First-principles data

crystal & symmetry & functional & remark & alloy formation enthalpy from the P4/nmm parent compounds YZrPb and YZrSb [meV/atom] \\
\hline
Y4Zr4Pb3Sb & I4mm & vdW-DF-C09 & doubtful: it includes the strain energy of another functional's geometry & 1.713 \\